Relaxed structures from a DFT study of Ca on Al's site in GaAl7N8 (Cm)

They can include metastable forms and reference structures, such as a clean host or a free molecule. Learned potentials proposed many of the starting structures, and made any amorphous part.

A periodic cell (Al27CaGa4N32, charge -1), relaxed in r2SCAN with forces of up to 0.15 eV/Å left:
64
Lattice="-5.0094 -6.2314 -5.3961 5.0094 -6.2314 5.3961 -5.0098 -6.2314 5.3975" pbc="T T T"
Al -4.992 -7.834 -2.67
N -4.374 -9.396 -1.85
Al -2.488 -9.352 -1.811
Al -2.487 -6.281 -1.771
Al -2.45 -3.071 -1.768
N -4.311 -6.497 -1.64
N -1.904 -9.354 -0.007
N -6.94 -9.318 -0.023
Ga -5.005 -9.336 -0.023
Al -4.99 -6.287 0.039
N -1.935 -6.234 0.036
Ga -0.004 -6.233 0.025
N -1.88 -3.112 0.044
Al 0.006 -3.111 0.031
Al -7.476 -10.907 0.847
N -4.459 -10.934 0.897
Al -2.567 -10.902 0.896
Al -2.495 -7.805 0.914
N 0.613 -7.833 0.926
Al -2.507 -4.67 0.906
N 0.628 -4.642 0.925
N 0.612 -1.576 0.929
N -4.379 -7.803 0.964
N -6.892 -14.038 2.684
Al -5.015 -14.006 2.694
N -1.891 -14.015 2.706
N -6.953 -10.912 2.703
Al -5.001 -10.907 2.707
N -2.197 -10.897 2.7
Ca 0.051 -10.901 2.703
Al -5.012 -7.797 2.702
N -1.889 -7.802 2.707
Al 0.018 -7.746 2.723
N -1.905 -4.67 2.702
Al -0.007 -4.671 2.691
N -4.413 -15.555 3.536
N -4.375 -6.251 3.508
Al -2.517 -15.571 3.585
N -4.441 -12.478 3.59
Al -2.546 -12.467 3.601
N -4.476 -9.331 3.63
Al -2.572 -9.339 3.601
Al -2.49 -6.239 3.59
N 0.598 -6.18 3.584
Al 2.495 -6.226 3.581
N 0.745 -9.077 3.718
Al -4.994 -15.57 5.333
Ga -5.007 -6.233 5.341
N -1.903 -12.466 5.398
N -1.962 -9.348 5.397
Ga 0.004 -9.304 5.423
N -1.877 -6.258 5.379
Al 0.012 -6.238 5.379
N 3.048 -6.226 5.385
N -4.284 -17.101 6.002
Al -2.501 -14.021 6.303
Al -2.489 -10.912 6.302
N 0.609 -10.939 6.304
Al -2.503 -7.782 6.299
Al 2.509 -7.779 6.31
N 0.625 -7.719 6.351
N -1.878 -13.995 8.083
N -1.882 -10.908 8.094
Al 0.015 -10.909 8.087

A periodic cell (Al27CaGa4N32, charge +1, atomic moments summing to 1.4 μB), relaxed in r2SCAN with forces of up to 0.27 eV/Å left:
64
Lattice="-5.0094 -6.2314 -5.3961 5.0094 -6.2314 5.3961 -5.0098 -6.2314 5.3975" pbc="T T T"
Al -5.012 -7.832 -2.667
N -4.379 -9.394 -1.843
Al -2.497 -9.359 -1.817
Al -2.5 -6.297 -1.762
Al -2.362 -3.065 -1.757
N -4.345 -6.445 -1.676
N -1.919 -9.351 -0.004
N -6.945 -9.325 -0.02
Ga -4.999 -9.329 -0.02
Al -5.012 -6.279 0.026
N -1.936 -6.24 0.03
Ga -0.004 -6.225 0.013
N -1.877 -3.117 0.045
Al 0.014 -3.128 0.041
Al -7.371 -10.911 0.848
N -4.467 -10.94 0.914
Al -2.57 -10.9 0.907
Al -2.514 -7.799 0.911
N 0.612 -7.849 0.932
Al -2.502 -4.679 0.909
N 0.626 -4.654 0.933
N 0.613 -1.583 0.939
N -4.391 -7.787 0.962
N -6.889 -14.038 2.692
Al -5.013 -14.01 2.696
N -1.9 -14.021 2.706
N -7.003 -10.909 2.709
Al -5.006 -10.913 2.716
N -2.101 -10.894 2.695
Ca 0.155 -10.853 2.671
Al -5.005 -7.794 2.702
N -1.909 -7.803 2.706
Al -0.038 -7.692 2.676
N -1.905 -4.676 2.704
Al -0.012 -4.669 2.693
N -4.375 -6.236 3.537
N -4.406 -15.574 3.552
Al -2.503 -15.573 3.581
N -4.425 -12.478 3.576
Al -2.518 -12.46 3.599
Al -2.571 -9.352 3.596
N -4.484 -9.34 3.628
Al -2.485 -6.235 3.592
N 0.6 -6.202 3.595
Al 2.498 -6.219 3.581
N 0.754 -9.016 3.748
Al -5.052 -15.497 5.301
Ga -5.061 -6.315 5.337
N -1.912 -12.471 5.405
N -1.977 -9.35 5.396
N -1.882 -6.262 5.382
Al 0.01 -6.243 5.386
N 3.031 -6.23 5.393
Ga -0.044 -9.335 5.483
N -4.259 -17.103 5.91
Al -2.496 -14.02 6.303
Al -2.498 -10.922 6.305
N 0.61 -10.948 6.305
Al -2.506 -7.787 6.31
Al 2.514 -7.793 6.32
N 0.626 -7.739 6.333
N -1.877 -13.992 8.092
N -1.884 -10.911 8.095
Al 0.003 -10.912 8.086

A periodic cell (Al27CaGa4N32, charge +3), relaxed in r2SCAN with forces of up to 1.17 eV/Å left:
64
Lattice="-5.0094 -6.2314 -5.3961 5.0094 -6.2314 5.3961 -5.0098 -6.2314 5.3975" pbc="T T T"
Al -4.981 -7.938 -2.577
N -4.358 -9.463 -1.797
Al -2.472 -9.376 -1.781
Al -2.486 -6.274 -1.754
Al -2.245 -3.188 -1.823
N -4.324 -6.45 -1.689
N -6.977 -12.441 0.039
N -1.954 -12.442 0.035
N -1.876 -9.357 0.042
N -6.978 -9.293 0.02
Ga -5.018 -9.322 -0.01
Al -4.989 -6.251 0
Ga -0.06 -6.111 -0.03
N -1.94 -3.102 0.02
N -1.97 -6.214 0.051
Al -0.022 -3.145 0.054
N 0.612 -7.611 0.846
N -4.52 -10.951 0.873
Al -2.669 -10.852 0.876
N -4.385 -7.786 0.926
Al -2.507 -7.778 0.922
Al -2.514 -4.67 0.933
Al -7.195 -10.861 1.019
N 0.614 -4.605 0.96
N 0.572 -1.551 0.975
N 1.056 -10.001 1.5
Ca -0.311 -11.637 2.101
Al -5.011 -7.824 2.632
Al -0.045 -7.707 2.562
N -6.908 -14.063 2.712
Al -5.036 -14.024 2.746
N -1.877 -14.009 2.731
Al -4.844 -10.937 2.739
N -2.293 -10.894 2.701
N 0.992 -9.406 2.672
N -1.894 -7.805 2.726
N -1.91 -4.668 2.727
Al -0.018 -4.715 2.72
N -6.734 -10.995 2.79
N -4.365 -6.254 3.493
N -4.421 -15.601 3.635
Al -2.52 -15.581 3.614
N -4.412 -12.521 3.591
Al -2.568 -9.329 3.611
N 0.563 -6.298 3.61
Al -2.472 -6.226 3.612
Al 2.444 -6.234 3.585
Al -2.569 -12.481 3.666
N -4.48 -9.289 3.661
Ga -5.171 -6.671 5.066
Al -5.021 -15.34 5.383
N -1.88 -12.424 5.412
N -1.983 -9.325 5.408
Al -0.051 -6.265 5.386
Ga -0.137 -9.366 5.708
Al -2.51 -13.937 6.295
Al -2.52 -10.919 6.325
N 0.605 -10.939 6.339
Al -2.531 -7.756 6.347
N 0.598 -7.762 6.329
Al 2.48 -7.808 6.353
N -1.9 -14.004 8.109
N -1.903 -10.934 8.118
Al -0.023 -10.913 8.136

A periodic cell (Al27CaGa4N32, charge +3, atomic moments summing to 1.4 μB), relaxed in r2SCAN with forces of up to 0.93 eV/Å left:
64
Lattice="-5.0094 -6.2314 -5.3961 5.0094 -6.2314 5.3961 -5.0098 -6.2314 5.3975" pbc="T T T"
Al -4.982 -7.96 -2.602
N -4.345 -9.472 -1.805
Al -2.465 -9.38 -1.789
Al -7.512 -9.348 -1.791
Al -2.447 -6.278 -1.759
Al -2.308 -3.161 -1.847
N -4.283 -6.53 -1.642
N -6.979 -12.431 0.035
N -1.95 -12.434 0.032
N -1.868 -9.353 0.038
N -6.938 -9.281 -0.01
Ga -5.004 -9.319 -0.016
Al -4.99 -6.269 0.033
N -1.96 -6.215 0.047
Ga -0.049 -6.116 -0.022
N -1.954 -3.099 -0.001
Al -0.034 -3.134 0.036
N -4.514 -10.951 0.87
Al -2.661 -10.858 0.862
N -4.374 -7.791 0.947
Al -2.499 -7.778 0.927
N 0.624 -7.621 0.854
Al -2.509 -4.666 0.923
N 0.613 -4.598 0.948
Al -7.217 -10.827 0.986
N 0.581 -1.553 0.973
N 1.013 -10.009 1.494
Ca -0.309 -11.559 2.29
Al -0.031 -7.726 2.574
N -6.898 -14.067 2.704
Al -5.03 -14.034 2.731
N -1.875 -14.001 2.718
Al -4.864 -10.927 2.726
N -2.356 -10.9 2.705
N 0.849 -9.496 2.743
Al -5.016 -7.817 2.655
N -1.888 -7.798 2.727
N -1.901 -4.665 2.714
Al -0.009 -4.724 2.713
N -6.769 -10.973 2.769
N -4.362 -6.245 3.513
N -4.409 -15.6 3.632
N -4.439 -12.519 3.583
Al -2.579 -9.313 3.611
N 0.575 -6.305 3.61
Al -2.469 -6.219 3.606
Al 2.462 -6.238 3.576
Al -2.6 -12.504 3.669
N -4.479 -9.292 3.657
Ga -5.143 -6.595 5.124
Al -5.011 -15.35 5.38
N -1.88 -12.427 5.4
N -1.974 -9.325 5.398
Al -0.052 -6.26 5.384
Ga -0.121 -9.372 5.671
Al -2.499 -13.957 6.295
Al -2.517 -10.915 6.316
N 0.609 -10.944 6.334
Al -2.522 -7.755 6.34
N 0.601 -7.766 6.318
Al 2.485 -7.8 6.338
N -1.891 -14.002 8.101
N -1.894 -10.933 8.108
Al -0.014 -10.912 8.131

A periodic cell (Al27CaGa4N32, atomic moments summing to 0.7 μB), relaxed in r2SCAN with forces of up to 0.23 eV/Å left:
64
Lattice="-5.0094 -6.2314 -5.3961 5.0094 -6.2314 5.3961 -5.0098 -6.2314 5.3975" pbc="T T T"
Al -5.019 -7.859 -2.7
N -4.375 -9.397 -1.847
Al -2.484 -9.358 -1.818
Al -2.464 -6.291 -1.78
Al -2.397 -3.06 -1.776
N -4.313 -6.533 -1.643
N -1.909 -9.35 -0.015
N -6.945 -9.324 -0.025
Ga -5.012 -9.344 -0.022
N -1.945 -6.237 0.025
Ga -0.008 -6.232 0.005
N -1.892 -3.109 0.035
Al 0.001 -3.113 0.018
Al -5.017 -6.288 0.052
Al -7.491 -10.907 0.837
N -4.448 -10.932 0.902
Al -2.548 -10.898 0.9
N -4.385 -7.801 0.949
Al -2.501 -7.81 0.905
N 0.606 -7.833 0.912
Al -2.51 -4.673 0.9
N 0.615 -4.645 0.914
N 0.601 -1.578 0.918
N -6.896 -14.041 2.673
Al -5.017 -14.012 2.687
N -1.903 -14.017 2.703
N -6.981 -10.909 2.701
Al -5.012 -10.906 2.697
N -2.142 -10.895 2.701
Al -5.014 -7.787 2.696
N -1.905 -7.799 2.702
Al -0.021 -7.699 2.673
N -1.91 -4.669 2.693
Al -0.016 -4.669 2.678
Ca 0.11 -10.88 2.771
N -4.418 -15.556 3.534
N -4.385 -6.245 3.508
Al -2.525 -15.575 3.584
N -4.444 -12.475 3.57
Al -2.546 -12.461 3.59
N -4.489 -9.333 3.614
Al -2.585 -9.344 3.586
Al -2.503 -6.231 3.588
N 0.602 -6.184 3.586
Al 2.505 -6.21 3.577
N 0.756 -8.993 3.742
Al -5.005 -15.579 5.331
N -1.913 -12.464 5.39
N -1.974 -9.342 5.382
N -1.885 -6.253 5.375
Al 0.002 -6.221 5.379
N 3.042 -6.225 5.38
Ga -0.033 -9.304 5.461
N -4.311 -17.101 6.051
Al -2.507 -14.023 6.288
Al -2.504 -10.909 6.29
N 0.602 -10.936 6.286
Al -2.517 -7.776 6.291
Al 2.513 -7.773 6.306
N 0.625 -7.716 6.329
N -1.887 -13.984 8.074
N -1.885 -10.904 8.075
Al 0.009 -10.905 8.085
Ga -0.007 -12.456 10.741

A periodic cell (Al27CaGa4N32, charge +2, atomic moments summing to 2.2 μB), relaxed in r2SCAN with forces of up to 0.27 eV/Å left:
64
Lattice="-5.0094 -6.2314 -5.3961 5.0094 -6.2314 5.3961 -5.0098 -6.2314 5.3975" pbc="T T T"
Al -5.016 -7.868 -2.692
Al -7.51 -9.351 -1.821
N -4.368 -9.391 -1.826
Al -2.479 -9.36 -1.813
Al -2.458 -6.289 -1.77
Al -2.391 -3.063 -1.759
N -4.33 -6.496 -1.65
N -1.902 -9.353 0
N -6.949 -9.326 -0.02
Ga -5.004 -9.332 -0.013
N -1.938 -6.242 0.024
Ga 0.002 -6.222 0.023
N -1.883 -3.112 0.039
Al 0.01 -3.125 0.036
Al -5.014 -6.278 0.069
Al -7.399 -10.912 0.846
Al -2.572 -10.899 0.846
N -4.464 -10.933 0.928
Al -2.501 -7.803 0.912
N 0.615 -7.835 0.926
Al -2.494 -4.675 0.909
N 0.623 -4.649 0.93
N 0.615 -1.578 0.932
N -4.385 -7.797 0.958
N -6.89 -14.036 2.694
Al -5.006 -14.017 2.689
N -1.895 -14.017 2.704
N -7.013 -10.908 2.707
Al -5.041 -10.905 2.715
N -2.203 -10.904 2.697
Ca 0.11 -10.886 2.687
Al -5.01 -7.79 2.703
N -1.898 -7.809 2.704
Al -0.02 -7.692 2.68
N -1.895 -4.674 2.699
Al -0.005 -4.673 2.696
N -4.399 -15.571 3.545
N -4.368 -6.234 3.523
N -4.439 -12.463 3.574
Al -2.539 -12.512 3.63
N -4.483 -9.345 3.62
Al -2.585 -9.303 3.623
Al -2.477 -6.231 3.584
N 0.609 -6.197 3.605
Al 2.507 -6.213 3.581
N 0.739 -9.03 3.738
Al -5.026 -15.502 5.302
Ga -5.04 -6.301 5.323
N -1.906 -12.464 5.404
N -1.965 -9.349 5.394
N -1.885 -6.258 5.381
Al 0.009 -6.24 5.388
N 3.047 -6.226 5.392
Ga -0.029 -9.32 5.48
N -4.274 -17.104 5.94
Al -2.494 -14.019 6.306
Al -2.497 -10.912 6.311
N 0.617 -10.94 6.291
Al -2.499 -7.786 6.306
Al 2.516 -7.787 6.311
N 0.63 -7.728 6.334
N -1.884 -13.992 8.093
N -1.878 -10.907 8.093
Al 0.012 -10.906 8.078

A periodic cell (Al55CaGa8N64, charge -1), relaxed in r2SCAN:
128
Lattice="-10.0192 -6.2314 0.0014 10.0192 -6.2314 -0.0014 -0.0004 -6.2314 10.7936" pbc="T T T"
Al 0.005 -9.351 0.003
N -6.913 -6.232 0.01
Al -5.001 -6.231 0.006
N 8.047 -6.231 0
Ga 10.008 -6.231 0.01
Al 0.004 -3.111 0.003
Al -2.526 -10.895 0.9
N 0.609 -10.872 0.926
Al 2.514 -10.864 0.876
Al -7.506 -7.831 0.878
N -4.363 -7.758 0.899
Al -2.488 -7.791 0.898
N 0.611 -7.822 0.927
Al 2.514 -7.784 0.907
N 5.603 -7.759 0.914
Al 7.493 -7.8 0.899
N -4.363 -4.704 0.899
Al -2.488 -4.672 0.898
Al 2.514 -4.679 0.907
N 5.603 -4.703 0.914
N 0.611 -4.639 0.928
N 0.608 -1.589 0.926
N 3.21 -10.65 2.547
N -6.809 -8.046 2.548
N -1.946 -10.87 2.679
Al -0.056 -10.894 2.698
Al 5.026 -10.857 2.669
Al -4.994 -7.838 2.671
N -1.909 -7.785 2.705
Al -0.006 -7.79 2.706
Al 5.015 -7.781 2.707
N 8.074 -7.825 2.678
Al 9.964 -7.8 2.697
N 3.113 -7.735 2.7
N -1.91 -4.679 2.705
Al -0.007 -4.673 2.706
N 3.114 -4.729 2.7
Al 5.015 -4.682 2.707
Al -2.438 -12.463 3.598
N 0.287 -12.463 3.605
Ca 2.533 -12.463 3.592
Al -7.487 -9.398 3.57
N -4.399 -9.363 3.615
Al -2.519 -9.345 3.601
N 0.619 -9.345 3.558
Al 2.532 -9.297 3.569
N 5.62 -9.332 3.613
Al 7.5 -9.35 3.6
N -4.446 -6.232 3.556
Al -2.531 -6.232 3.597
N 0.581 -6.231 3.602
Al 2.488 -6.232 3.598
N 5.66 -6.231 3.561
N 0.619 -3.118 3.559
Ga 0.005 -15.57 5.396
N -1.961 -12.463 5.441
Al -0.061 -12.462 5.414
Ga 5.015 -12.462 5.445
N -1.949 -9.351 5.4
Ga 0.004 -9.355 5.395
N 3.094 -9.35 5.397
Al 5.005 -9.352 5.397
N -6.925 -9.344 5.399
Al -5.014 -9.342 5.398
N 8.07 -9.343 5.398
N -1.916 -6.231 5.396
Al -0.007 -6.231 5.397
N 3.048 -6.231 5.398
Ga 5.012 -6.231 5.386
N 3.142 -12.463 5.694
Al -2.525 -14.023 6.314
N 0.606 -13.984 6.326
Al -7.514 -10.901 6.301
N -4.414 -10.868 6.325
Al -2.525 -10.903 6.314
N 0.606 -10.94 6.325
N 5.647 -10.853 6.331
Al 7.524 -10.9 6.307
N -4.372 -7.841 6.332
Al -2.495 -7.794 6.308
N 0.608 -7.753 6.322
Al 2.505 -7.793 6.3
N 5.604 -7.825 6.323
N 0.608 -4.709 6.322
Al 2.509 -14.03 6.359
Al 2.509 -10.895 6.359
N 3.111 -14.051 8.14
N -1.906 -14.021 8.104
Al -0.006 -14.018 8.098
N -6.919 -10.909 8.098
Al -5.017 -10.904 8.1
N -1.905 -10.905 8.104
Al -0.006 -10.907 8.098
N 3.111 -10.875 8.14
Al 5.005 -10.896 8.099
N 8.123 -10.912 8.101
Al -5.014 -7.798 8.1
N -1.896 -7.783 8.102
Al -0.001 -7.784 8.101
N 3.101 -7.786 8.097
Al 5.002 -7.79 8.098
Al -0.001 -4.678 8.101
Al -2.492 -15.581 8.996
N 0.581 -15.581 8.992
Al 2.484 -15.585 8.984
Al -7.503 -12.463 9.005
N -4.421 -12.463 8.993
Al -2.516 -12.463 8.991
N 0.626 -12.463 8.952
Al 2.528 -12.463 8.989
N 5.595 -12.463 8.988
Al 7.498 -12.463 8.991
N -4.383 -9.353 8.956
Al -2.492 -9.345 8.996
N 0.581 -9.345 8.992
Al 2.484 -9.341 8.984
N 5.636 -9.342 8.955
N 0.62 -6.231 8.964
N 3.042 -15.554 10.748
N 3.041 -9.373 10.749
N -1.899 -15.58 10.792
Ga 4.99 -15.583 10.786
N -1.939 -12.463 10.786
Ga 0.01 -12.462 10.788
N 3.098 -12.463 10.79
Al 4.998 -12.463 10.789
N -1.899 -9.346 10.792
Ga 4.99 -9.342 10.787

A periodic cell (Al27CaGa4N32, net moment 1 μB), relaxed in HSE06 with forces of up to 0.11 eV/Å left:
64
Lattice="-5.0094 -6.2314 -5.3961 5.0094 -6.2314 5.3961 -5.0098 -6.2314 5.3975" pbc="T T T"
Al -5.091 -7.784 -2.697
Ca -2.424 -6.299 -1.858
Al -2.528 -9.452 -1.761
N -4.397 -9.324 -1.835
N -4.669 -6.234 -1.798
N -6.924 -12.453 0.025
Al -5.011 -12.448 0.001
N -1.95 -12.448 -0.005
Ga -0.004 -12.445 -0.001
N -6.964 -9.3 -0.034
Ga -5.027 -9.325 0.007
N -1.91 -9.325 0.005
Al 0.003 -9.335 0.012
N -1.91 -3.116 -0.003
Al -0.011 -3.117 0.002
Ga 0.002 -6.223 0.054
N -1.886 -6.225 0.257
N -4.383 -10.921 0.888
Al -2.508 -10.894 0.898
N 0.602 -10.867 0.922
Al -7.513 -10.842 0.882
N -4.408 -7.751 0.935
N 0.62 -7.828 0.937
N 0.62 -4.615 0.939
N 0.597 -1.578 0.929
Al -2.506 -7.781 0.975
Al -2.504 -4.659 0.953
N -6.764 -14.376 2.492
N -6.822 -10.679 2.569
Al -4.858 -14.057 2.668
N -1.981 -14.031 2.673
N -1.95 -10.881 2.683
Al -0.043 -10.897 2.7
Al -4.989 -10.846 2.67
Al -5.017 -7.777 2.713
Al -0.002 -7.791 2.709
Al -0.013 -4.66 2.706
N -1.9 -4.644 2.748
N -1.897 -7.806 2.76
N -4.408 -15.599 3.612
Al -2.519 -15.573 3.599
N -4.453 -12.456 3.557
Al -2.481 -12.449 3.601
Al -2.523 -9.352 3.593
N -4.403 -9.32 3.618
N 0.623 -9.349 3.554
Al 2.527 -9.31 3.572
N -4.377 -6.228 3.57
Al -2.483 -6.221 3.599
N 0.579 -6.219 3.596
Al 2.48 -6.232 3.603
N -1.956 -12.457 5.422
Al -0.043 -12.459 5.407
N -1.944 -9.384 5.376
Ga 0.007 -9.359 5.378
Al -2.54 -7.821 6.178
Al -2.508 -14.012 6.32
Al -2.514 -10.91 6.313
N 0.6 -10.929 6.326
N 0.627 -7.757 6.27
Al 2.509 -7.788 6.264
N -1.902 -13.964 8.11
N -1.894 -10.933 8.104
Al 0.008 -10.916 8.105

A periodic cell (Al27CaGa4N32, charge -1), relaxed in HSE06:
64
Lattice="-5.0094 -6.2314 -5.3961 5.0094 -6.2314 5.3961 -5.0098 -6.2314 5.3975" pbc="T T T"
Al -5.064 -7.794 -2.7
Al -2.471 -9.384 -1.826
N -4.379 -9.333 -1.84
N -4.71 -6.23 -1.792
Ca -2.466 -6.23 -1.804
Al -2.471 -3.076 -1.825
Ga -10.006 -12.462 0.004
N -6.917 -12.461 0.019
Al -5.011 -12.462 0.003
N -6.954 -9.299 -0.036
Ga -5.011 -9.334 -0.009
N -1.902 -9.334 -0.001
Ga 0.019 -6.23 0.045
N -1.902 -3.126 -0.001
N -1.86 -6.23 0.3
Al -7.496 -10.853 0.875
N -4.376 -10.93 0.881
Al -2.502 -10.896 0.879
N 0.612 -10.872 0.924
N -4.401 -7.755 0.933
N 0.629 -7.841 0.942
N 0.629 -4.619 0.942
N 0.613 -1.588 0.924
Al -2.492 -7.796 0.971
Al -2.492 -4.664 0.971
N -6.799 -14.267 2.55
N -6.799 -10.656 2.55
Al -4.977 -14.063 2.668
N -1.955 -14.042 2.67
Al -4.977 -10.86 2.668
N -1.955 -10.881 2.67
Al -0.055 -10.898 2.696
Al -5.01 -7.78 2.714
Al 0.001 -7.798 2.711
Al 0 -4.662 2.711
N -1.892 -7.817 2.76
N -1.892 -4.644 2.76
N -4.402 -15.599 3.613
Al -2.522 -15.565 3.598
N -4.427 -12.462 3.556
Al -2.472 -12.461 3.592
Al -2.522 -9.358 3.598
N 0.631 -9.358 3.556
N -4.402 -9.324 3.613
N -4.37 -6.23 3.566
Al -2.475 -6.23 3.608
N 0.584 -6.23 3.597
Al 2.489 -6.23 3.603
Al -5.004 -15.573 5.402
N -1.959 -12.462 5.428
Al -0.055 -12.461 5.414
N -1.945 -9.392 5.36
Ga -0.001 -9.358 5.387
Al -5.004 -9.35 5.402
N 3.07 -6.23 5.393
Al -2.503 -14.018 6.322
Al -2.502 -10.905 6.322
N 0.608 -10.936 6.329
Al -2.487 -7.838 6.271
N 0.633 -7.762 6.278
Al 2.507 -7.795 6.276
N -1.895 -13.968 8.111
N -1.895 -10.955 8.112
Al -0.001 -10.912 8.11

A periodic cell (Al27CaGa4N32, net moment 1 μB), relaxed in HSE06 with forces of up to 0.17 eV/Å left:
64
Lattice="-5.0094 -6.2314 -5.3961 5.0094 -6.2314 5.3961 -5.0098 -6.2314 5.3975" pbc="T T T"
Al -5.052 -7.791 -2.693
Al -2.479 -9.378 -1.821
N -4.384 -9.34 -1.841
N -4.663 -6.224 -1.796
Ca -2.426 -6.164 -1.846
N -6.921 -12.471 0.026
N -6.95 -9.306 -0.021
Ga -4.998 -9.329 -0.014
N -1.907 -9.341 -0.002
Al -0.008 -9.342 0.004
N -1.908 -3.137 0.005
Al 0.004 -3.124 0.015
Ga 0 -0.013 0.002
Ga 0.008 -6.235 0.059
N -1.881 -6.231 0.258
Al -7.542 -10.871 0.783
N -4.377 -10.935 0.876
Al -2.496 -10.9 0.87
N 0.604 -10.88 0.931
N -4.401 -7.756 0.932
N 0.628 -7.846 0.941
N 0.626 -4.627 0.942
N 0.607 -1.594 0.926
Al -2.496 -7.798 0.954
Al -2.501 -4.676 0.98
N -6.762 -10.548 2.493
N -6.82 -14.239 2.571
Al -4.987 -14.077 2.671
N -1.949 -14.04 2.685
Al -4.86 -10.861 2.669
N -1.977 -10.89 2.675
Al -0.079 -10.907 2.7
Al -4.999 -7.777 2.709
N -1.899 -7.817 2.75
Al -0.012 -7.798 2.705
Al -0.001 -4.669 2.712
N -1.894 -4.653 2.764
N -4.401 -15.601 3.621
Al -2.521 -15.57 3.593
N -4.451 -12.464 3.558
Al -2.477 -12.47 3.602
Al -2.516 -9.351 3.601
N 0.616 -9.367 3.559
N -4.405 -9.322 3.617
Al 2.487 -9.238 3.637
N -4.375 -6.233 3.57
Al -2.48 -6.239 3.602
N 0.583 -6.241 3.598
Al 2.483 -6.225 3.604
N -1.955 -12.464 5.424
Al -0.044 -12.463 5.408
N -1.953 -9.391 5.365
Ga -0.013 -9.366 5.404
Al -0.001 -6.242 5.397
N 3.061 -6.242 5.394
Al -2.506 -14.011 6.314
Al -2.502 -10.911 6.323
N 0.607 -10.942 6.334
Al -2.499 -7.847 6.279
N 0.631 -7.767 6.286
Al 2.506 -7.798 6.295
N -1.891 -13.988 8.106
N -1.898 -10.955 8.112
Al -0.004 -10.913 8.112

A periodic cell (Al27CaGa4N32, charge +1, net moment 2 μB), relaxed in HSE06:
64
Lattice="-5.0094 -6.2314 -5.3961 5.0094 -6.2314 5.3961 -5.0098 -6.2314 5.3975" pbc="T T T"
Al -5.072 -7.782 -2.701
Al -2.529 -9.455 -1.773
N -4.396 -9.327 -1.84
Ca -2.381 -6.29 -1.763
N -4.624 -6.236 -1.791
N -6.918 -12.453 0.016
Al -5.007 -12.451 -0.001
N -6.963 -9.313 -0.027
Ga -5.028 -9.338 -0.004
N -1.908 -9.319 -0.005
N -1.907 -3.122 -0.011
N -1.826 -6.227 0.402
Al -7.515 -10.861 0.884
N -4.379 -10.923 0.89
Al -2.502 -10.905 0.891
N 0.603 -10.868 0.92
N -4.411 -7.751 0.924
N 0.624 -7.835 0.937
N 0.626 -4.613 0.937
N 0.6 -1.58 0.923
Al -2.544 -7.871 1.013
Al -2.538 -4.575 0.992
N -6.776 -14.347 2.509
N -6.833 -10.705 2.585
Al -4.869 -14.066 2.658
N -1.967 -14.032 2.672
N -1.943 -10.885 2.679
Al -0.032 -10.904 2.698
Al -4.99 -10.846 2.662
Al -5.016 -7.775 2.715
Al 0.009 -7.793 2.714
N -1.891 -4.652 2.74
Al 0.001 -4.663 2.709
N -1.89 -7.8 2.753
N -4.402 -15.6 3.607
Al -2.513 -15.566 3.606
N -4.463 -12.462 3.556
Al -2.473 -12.453 3.587
Al -2.522 -9.361 3.597
N 0.622 -9.352 3.552
N -4.403 -9.324 3.608
Al 2.52 -9.306 3.568
N -4.377 -6.228 3.564
Al -2.489 -6.221 3.608
N 0.582 -6.222 3.593
Al 2.482 -6.235 3.6
Ga -5.009 -18.679 5.394
Al -5 -15.576 5.403
Ga -4.882 -12.456 5.443
N -1.968 -12.457 5.416
Al -0.063 -12.46 5.4
N -1.943 -9.371 5.376
Al -5.012 -9.342 5.394
Ga 0.003 -9.349 5.372
N 3.066 -6.218 5.384
Al -2.537 -7.807 6.19
Al -2.497 -14.023 6.319
Al -2.499 -10.898 6.313
N 0.6 -10.934 6.314
N 0.635 -7.759 6.271
Al 2.516 -7.779 6.261
N -1.897 -13.971 8.103
N -1.89 -10.935 8.098
Al 0.007 -10.917 8.105

A periodic cell (Al27CaGa4N32, charge +3), relaxed in HSE06 with forces of up to 0.11 eV/Å left:
64
Lattice="-5.0094 -6.2314 -5.3961 5.0094 -6.2314 5.3961 -5.0098 -6.2314 5.3975" pbc="T T T"
Al -5.172 -7.838 -2.669
Ca -2.818 -6.379 -2.749
N -4.366 -9.31 -1.833
N -4.786 -6.244 -1.791
Al -2.523 -9.485 -1.59
N -1.49 -7.729 -1.593
N -1.565 -7.064 -0.527
N -6.93 -9.239 -0.055
N -6.952 -12.426 -0.003
Al -5.03 -12.446 0.011
Ga -0.048 -12.406 0.014
Ga -5.004 -9.319 0.013
N -1.929 -3.091 -0.024
Al -0.044 -3.119 -0.001
N -1.893 -9.541 0.142
Al 0.011 -9.398 0.078
Al -7.451 -10.739 0.837
N -4.427 -10.925 0.901
N 0.604 -7.824 0.93
N -4.37 -7.735 0.932
N 0.565 -4.624 0.924
Al -2.562 -11.016 0.961
N 0.68 -10.907 0.986
Al -2.535 -8.002 0.956
N 0.614 -1.565 0.97
Al -2.63 -4.359 1.052
N -6.81 -10.701 2.578
N -2.024 -14.062 2.656
N -1.918 -10.88 2.682
Al -4.98 -10.842 2.698
Al -0.069 -10.847 2.729
Al -5.023 -7.754 2.717
N -1.904 -7.762 2.701
Al 0.008 -7.764 2.711
Al 0.019 -4.656 2.711
N -1.89 -4.634 2.69
Al -4.705 -13.948 2.793
N -4.224 -12.353 3.542
Al -2.521 -9.386 3.52
Al 2.511 -9.317 3.544
Al -2.511 -6.173 3.52
N -4.425 -15.594 3.649
Al -2.534 -15.562 3.623
Al -2.326 -12.425 3.628
N -4.394 -9.277 3.638
N 0.61 -9.318 3.573
N -4.392 -6.205 3.59
N 0.568 -6.206 3.61
Al 2.474 -6.219 3.592
Ga -4.767 -12.444 5.339
N -1.953 -9.385 5.341
Al -0.046 -12.462 5.423
Ga -0.023 -9.326 5.379
N 3.04 -6.259 5.385
N -1.947 -12.424 5.484
Al -2.727 -7.815 5.653
Al -2.499 -13.985 6.338
Al -2.534 -10.874 6.336
N 0.6 -10.924 6.33
N 0.538 -7.753 6.346
Al 2.448 -7.762 6.259
N -1.903 -13.959 8.11
N -1.917 -10.852 8.12
Al -0.033 -10.894 8.13
